When an In atom (bonded to 5 O; to 6 O without the defect; 3.68 Å from the defect) at an O vacancy holding two H (charge +2; as one H on metal and a hydroxyl; the missing O was bonded to 1 In, 1 Ga and 2 Zn; nearest metals Ga at 1.8 Å, In at 2.1 Å, Zn at 2.4 Å, Zn at 2.5 Å and In at 3.5 Å) in amorphous InGaZnO4 generated with a cooling rate of 270 K/ps is calculated with DFT (r2SCAN) (remark: not checked against measurements; a learned potential made the glass; without the cell's charged background, about 0.2 eV higher per unit of positive charge; with the core hole its sign may differ), the initial-state chemical shift of the In 1s binding energy from its mean in the defect-free film is 0.79 eV and the defect-induced initial-state shift in the In 1s binding energy of the same atom is 0.29 eV.